DFT results

compound & case & theory & remark & E_TS relative to the gas-phase reactant [eV] \\
\hline
N2H4* → NH2NH* + H* on Ru(10-15) precovered with 0.6 cymene nm⁻² & 1.69 nm² cell, cymene: p-cymene & RPBE//rev-vdW-DF2 & the search may have missed a lower arrangement of the layer; any barrier to entering the layer is left out & -0.22 \\